{"compound": "low-density non-crystalline InGaZnO4 (mass density 4.75 g/cm³)", "system": "O atom (neighbours Ga at 1.81 Å (which has 4 O), Zn at 1.99 Å (4 O), In at 2.04 Å (3 O); 2.85 Å from the defect) at an O vacancy holding one H (charge 0; as H on metal; the missing O was bonded to 2 In and 1 Ga; nearest metals Ga at 1.7 Å, In at 1.9 Å, Ga at 3.3 Å, In at 3.4 Å and Zn at 3.7 Å)", "method": "DFT-r2SCAN", "remark": "a learned potential made the glass; this form is never the stable one in HSE06", "net s spin on the atom (in its PAW sphere) [electrons]": 0.007, "net p spin on the atom (in its PAW sphere) [electrons]": 0.074}